Q: What does HISS give for interstitial O in amorphous In-Ga-Zn oxide (In:Ga:Zn = 1:4:1) (at a site where it rests at charge 0 as a peroxide ion, with O bonded to Ga at 1.91 Å, Zn at 1.94 Å, and O bonded to Ga at 1.86 Å, In at 2.26 Å) (remark: a learned potential made the glass; not checked against measurements, and a related check on crystals missed; a single hole may be bound too weakly; one site in one model)?
A: The double acceptor level (1−/2−) below E_c is 2.38 eV and the double acceptor level (1−/2−) above E_v is 1.56 eV.

Task: estimate the DD-PBE0 result for Cl occupying the oxygen site in underdense a-InGaZnO4 (ρ = 5.53 g cm⁻³) (O site, original bond lengths 1.85 Å (Ga), 1.93 Å (Zn), 2.14 Å (In)) (remark: a learned potential made the glass; not checked against measurements; one site in one model; the ion has left its site, so it's more like an interstitial near a neutral vacancy; includes a lasting rearrangement of the glass).
Answer: transition level (1+/1−) below E_c 0.19 eV

Q: What does HISS give for a substitutional nitrogen impurity (N_O) in an amorphous oxide of In and Zn in the atomic ratio 1:5 (at an O site with original Zn–O bonds of 1.98 and 2.01 Å and In–O bonds of 2.16 and 2.23 Å) (remark: a learned potential made the glass; not checked against measurements, and a related check on crystals missed; a single hole may be bound too weakly; one site in one model)?
A: The donor level (1+/0) below E_c is 1.00 eV, the acceptor level (0/1−) below E_c is 1.08 eV, the donor level (1+/0) above E_v is 1.87 eV and the acceptor level (0/1−) above E_v is 1.79 eV.

Task: estimate the HSE result for amorphous indium gallium zinc oxide (In:Ga:Zn = 4:1:1 in atomic ratio) with interstitial oxygen (where at net charge 0 the defect is a peroxide dumbbell, its two O ends bound to In at 2.10/2.37 Å and 2.23/2.28 Å respectively) (remark: a learned potential made the glass; not checked against measurements, and a related check on crystals missed; a single hole may be bound too weakly; one site in one model; a lower form of another sort isn't counted).
Answer: acceptor level (0/1−) below E_c 0.37 eV, double acceptor level (1−/2−) below E_c 1.48 eV, acceptor level (0/1−) above E_v 1.93 eV and double acceptor level (1−/2−) above E_v 0.82 eV

Q: What does r²SCAN give for H interstitial in amorphous In-Zn-O (In:Zn = 5:1) (averaged over samples) (remark: a learned potential made the glass; not checked against measurements; the RPA puts such levels lower in energy)?
A: The position of the (+1/-1) defect level below the bottom of the conduction band (energetically most favourable site for each charge, hydride centres only at -1) is -1.42 eV.

Task: estimate the HSE result for Cl on O's site in amorphous In-Ga oxide (In:Ga = 2:1) (at an O site originally bonded to Ga at 1.85 Å, Ga at 1.87 Å, In at 2.30 Å) (remark: a learned potential made the glass; not checked against measurements; one site in one model; may include the glass's own relaxation; includes a lasting rearrangement of the glass).
Answer: transition level (1+/1−) below E_c -0.78 eV

Q: What does HSE06 (relaxed in HSE06) give for a peroxo species hosting self-trapped holes (charge state +2) in amorphous In-Ga-Zn-O (cation composition 1:2:1) (within a few Å of a VBM O site, initial bond lengths: O–Ga 1.78 Å, O–Zn 1.96 Å, O–In 2.02 Å) (remark: a learned potential made the glass; not checked against measurements, and a related check on crystals missed; one site in one model; includes a lasting rearrangement of the glass)?
A: The transition level (2+/0) below E_c is 1.73 eV, the double donor level (2+/1+) below E_c is 1.40 eV, the transition level (2+/0) above E_v is 1.09 eV and the double donor level (2+/1+) above E_v is 1.42 eV.

Task: estimate the HISS result for self-trapped holes (a peroxide at charge +2) in amorphous In-Ga-Zn oxide (In:Ga:Zn = 2:1:2) (on atoms within a few Å of an O site at the top of the valence band, originally bonded to Zn at 1.85 Å, Zn at 1.90 Å, In at 2.11 Å) (remark: a learned potential made the glass; not checked against measurements, and a related check on crystals missed; one site in one model).
Answer: transition level (2+/0) below E_c 1.67 eV and transition level (2+/0) above E_v 1.63 eV

Task: estimate the HISS result for a substitutional nitrogen impurity (N_O) in an amorphous oxide of In and Zn in the atomic ratio 1:3 (site: O, original first shell: 3 Zn at 1.97/1.99/2.06 Å + 1 In at 2.22 Å) (remark: a learned potential made the glass; not checked against measurements, and a related check on crystals missed; a single hole may be bound too weakly; one site in one model).
Answer: donor level (1+/0) below E_c 1.12 eV, acceptor level (0/1−) below E_c 1.30 eV, donor level (1+/0) above E_v 1.92 eV and acceptor level (0/1−) above E_v 1.73 eV

Task: estimate the HISS result for F on O's site in amorphous In-Ga oxide (In:Ga = 1:2) (at an O site originally bonded to Ga at 1.78 Å, In at 2.05 Å, In at 2.12 Å) (remark: a learned potential made the glass; not checked against measurements; one site in one model; includes a lasting rearrangement of the glass).
Answer: transition level (1+/1−) below E_c 0.08 eV

Task: estimate the HSE result for O vacancy in amorphous In–Ga–O with a cation ratio In:Ga of 3:1 (model 5 (180 atoms/cell)) (remark: a learned potential made the glass; not checked against measurements; the RPA puts such levels lower in energy; corrected for the glass's own relaxation).
Answer: E_c − E(+2/0), lowest-energy site for each charge state -0.68 eV

Task: estimate the HISS result for O vacancy in amorphous In–Zn–O with a cation ratio In:Zn of 1:2 (model 2 (156 atoms/cell)) (remark: a learned potential made the glass; not checked against measurements; corrected for the glass's own relaxation).
Answer: E_c − E(+2/0), lowest-energy site for each charge state -0.09 eV

Q: What does HISS give for oxygen vacancy point defect in non-crystalline In2O3 (model 1 (180 atoms/cell)) (remark: a learned potential made the glass; not checked against measurements)?
A: The E_c − E(+2/0), lowest-energy site for each charge state is -0.42 eV.

Task: estimate the DD-PBE0 result for a substitutional chlorine impurity (Cl_O) in an amorphous oxide of Ga and Zn in the atomic ratio 1:1 (at an O site with original Ga–O bonds of 1.92 and 1.96 Å and Zn–O bonds of 2.00 and 2.21 Å) (remark: a learned potential made the glass; not checked against measurements; one site in one model; the ion has left its site, so it's more like an interstitial near a neutral vacancy; includes a lasting rearrangement of the glass).
Answer: transition level (1+/1−) below E_c 0.31 eV

Task: estimate the DD-PBE0 result for fluorine substituting for oxygen in amorphous indium gallium zinc oxide (In:Ga:Zn = 4:2:3) (O site originally coordinated by Ga (1.85 Å) and two In (2.09 and 2.14 Å)) (remark: a learned potential made the glass; not checked against measurements; one site in one model).
Answer: transition level (1+/1−) below E_c -0.31 eV

Task: estimate the DD-PBE0 result for an O vacancy in amorphous In-Ga-Zn oxide (In:Ga:Zn = 2:1:3) (162-atom sample no. 5) (remark: a learned potential made the glass; not checked against measurements).
Answer: E_c − E(+2/0), lowest-energy site for each charge state 0.04 eV